FeSbSe(010) surface in P2_1/c, d_slab = 12.1 Å by GGA-PBEsol → conduction band minimum below the vacuum level 4.6 eV
LaSeS in Cm by HSE → density 4.939 g cm⁻³, mean NN distance 2.657 Å, lattice parameter a 14.81 Å, lattice parameter b 4.275 Å, lattice parameter c 5.750 Å, lattice parameter β (conventional cell) 112.7 deg
B2 CoFe in Pm-3m, substitutional Al on the Co site (Al_Co), sublattice concentration 1/16 by r²SCAN → density of electronic states g(E) within roughly 0.4 eV on either side of the Fermi level 0.511 states/eV per atom, degree of spin polarisation around EF -48.73 %, cell spin magnetic moment 73.32 Bohr magnetons, maximum local spin moment 2.972 Bohr magnetons
Ti2Ni2Cu2InAl in P-4m2, neutral Ti vacancy (V_Ti) (14-fold site), supercell size: 32 atoms by r²SCAN+rVV10 → density of electronic states g(E) within roughly 0.4 eV on either side of the Fermi level 0.523 states/eV per atom
TiAlNb2C4 in C2/m by GGA-PBEsol → volume 10 Å^3/atom
TiFeCoGa in F-43m, (110) surface, 4.1 Å film by r²SCAN+SOC (remark: doubtful) → density of electronic states g(E) within roughly 0.2 eV on either side of the Fermi level 0.782 states/eV per atom, maximum local spin moment 2.321 Bohr magnetons, maximum absolute site-resolved orbital moment m_orb 0.059 Bohr magnetons
SnPb2TeO4Br2 in Amm2 by HSE (remark: doubtful: the cell and its end members may not have kept one structure) → E_mix (ref. Pb3TeO4Br2 and Sn3TeO4Br2, both Amm2) -27.21 meV/atom
Sr2Au3Al4Sb in P-4m2, neutral Sr vacancy (V_Sr), 30-atom cell, chemical potentials of the pure elements by r²SCAN (remark: doubtful: it includes the strain energy of another functional's geometry) → E_f 3.0 eV
CdHg3SeTe3 in Amm2, neutral Se vacancy (V_Se), 32-atom cell, chemical potentials of the pure elements by DFT-LDA (remark: doubtful: it includes the strain energy of another functional's geometry) → E_f 3.0 eV
MnFeIr4Ga8 in C2/m by r²SCAN → νH 0.362, vL (polycrystal) 4.548 km s⁻¹, isotropic aggregate VS 2.113 km s⁻¹, Debye temperature ΘD from the average sound velocity 287.2 K
BaRhIn2, (001) surface slab, thickness ~8 Å, Ga replacing the outermost In atoms by GGA-PBEsol → mean NN distance 2.640 Å, thickness t measured between outermost atomic centres 6.127 Å, distance from a substituted site to the nearest host atom in the film 2.468 Å
CaY2Cu6 in P6/mmm by r²SCAN → density of electronic states g(E) within roughly 0.2 eV on either side of the Fermi level 0.519 states/eV per atom
Cu3Sn in P63/mmc, Ni substituting for Cu, 1 in 18 by BEEF-vdW → density of electronic states g(E) within roughly 0.4 eV on either side of the Fermi level 0.291 states/eV per atom
Ag2HfCl6, two-dimensional (2D) nanosheet by HSE → calculated largest spacing between adjacent energy levels near the Fermi level 4.139 eV, calculated ε(lowest unoccupied) − ε(highest occupied) 4.139 eV
Zr2Ti2PdAu in I-4m2 by GGA-PBEsol → volume 18 Å^3/atom
bcc W by DFT-LDA (remark: doubtful) → density of electronic states g(E) within roughly 0.4 eV on either side of the Fermi level 0.584 states/eV per atom
Fe7Co5Ni2 in P4/mmm by r²SCAN+rVV10 → density of electronic states g(E) within roughly 0.4 eV on either side of the Fermi level 0.681 states/eV per atom, degree of spin polarisation around EF -59.89 %, maximum local spin moment 3.137 Bohr magnetons
Hg2Mg2S3Te in P4mm by HSE → calculated band gap 0.0 eV
rhombohedral BN, substitutional O on the N site (O_N), sublattice concentration 1/32 by r²SCAN+rVV10 → lattice parameter a 2.501 Å, average bond length at the dopant site (3 nearest neighbors) 1.492 Å, change in cell volume per atom -1.306 %
Rb2ThAg2Se4 in C2/m, substitutional Sb on the Se site (Sb_Se) (4-fold site), 8.33% Sb doping by GGA-PBEsol (remark: doubtful: the moment doesn't fit the electron count, so bands are partly filled on this k-mesh) → cell spin magnetic moment 0.634 Bohr magnetons, maximum local spin moment 0.136 Bohr magnetons
NaLi2LaBi2 in C2/m, neutral Bi vacancy (V_Bi), 24-atom cell, chemical potentials of the pure elements by BLYP (remark: doubtful: it includes the strain energy of another functional's geometry) → E_f 3.2 eV
Zn2AlGa3Se8 in R-3m by MACE-MPA-0+D3(BJ) (machine-learned potential) → formation energy from the elements -0.6 eV/atom
Li2CdTl in F-43m, (110) surface, 4.8 Å film by r²SCAN+D4 (remark: doubtful: it includes the strain energy of another functional's geometry) → E_surf 0.7 J m⁻²
CrRu5Si4 in P4/mmm, neutral Cr vacancy (V_Cr), supercell size: 40 atoms by r²SCAN+rVV10 (remark: not the ground state) → degree of spin polarisation around EF 33.88 %, cell spin magnetic moment 5.555 Bohr magnetons, maximum local spin moment 2.388 Bohr magnetons
HfZrRuSi2 in C2/m by r²SCAN → volume 17 Å^3/atom
HfZrS3Te in P2/m, neutral antisite S on the Te sublattice (S_Te), supercell size: 24 atoms by r²SCAN+D3(BJ) → calculated ε(lowest unoccupied) − ε(highest occupied) 0.000 eV
NaLiSn2Br6 in R3, neutral antisite Li on the Sn sublattice (Li_Sn) (site 1 of 2), supercell size: 30 atoms by HSE → calculated largest spacing between adjacent energy levels near the Fermi level 2.229 eV, calculated ε(lowest unoccupied) − ε(highest occupied) 0.362 eV
cubic Mg2Ge, substitutional Ru on the Mg site (Ru_Mg), sublattice concentration 1/32 by r²SCAN → lattice parameter a 6.346 Å, average bond length at the dopant site (4 nearest neighbors) 2.678 Å, change in cell volume per atom -0.973 %
Cs3SnPSe7 in P-1, neutral Se vacancy (V_Se) (site 4 of 7), supercell size: 24 atoms by GGA-PBEsol → mean radial shift ⟨Δr⟩ of the defect's first neighbours (negative if inward) -0.192 Å, maximum atomic displacement in the host lattice 0.503 Å
MoSi2-type Au2Al in I4/mmm, Cu substituting for Al, 1 in 9 by r²SCAN → substitutional energy 0.8 eV
Ti3Ir2NiInAl2 in Amm2, neutral Ni-on-Ir antisite, 27-atom cell, from the pure elements by BLYP (remark: doubtful: it includes the strain energy of another functional's geometry) → E_f 1.1 eV
Au8Ag, (110) surface slab, ~12 Å thick ({100} of the parent cubic lattice) by HSEsol → calculated band gap 0.0 eV